Q: What does hybrid DFT (HSE06) give for CaTaNbO4 (space group Pmc21)?
A: The theoretical min. direct gap is 2.47 eV.